Simulation summary

formula; symmetry; system; theory; result
CdHg2ZnS4; P3m1; -; PBEsol; ΔHf -0.4 eV atom⁻¹
tetragonal TaSi2C3; I-4m2; neutral hydrogen at an interstitial site, 30-atom cell, from the pure elements; PBEsol; defect formation enthalpy ΔHf 0.3 eV
InCuSnS3; Ama2; -; PBEsol; effective mass of electrons 0.32 m0
cubic RhAgRb2Cl6; Fm-3m; (110) facet, 7.0 Å film; PBEsol; ionisation energy 5.9 eV
tetragonal CoCdOS; P4/nmm; (101) facet, 10.2 Å film; HSE06; magnetic moment per atom 0.8 μ_B/atom
tetragonal SrS3; P-42_1m; (100) facet, 13.3 Å film; r2SCAN; electron affinity (EA) 3.8 eV
Al2Mg2S2Se3; -; neutral selenium-site vacancy (6-fold site) in a sheet, 36-atom cell; GAM; electron affinity (EA) 3.0 eV
tetragonal Ga4Pt4Ca3; I-42m; neutral calcium-site vacancy (site 1 of 2), 33-atom cell; r2SCAN; "average nearest-neighbor outward relaxation at the defect site -0.086 Å; maximum atomic displacement in the host lattice 0.242 Å"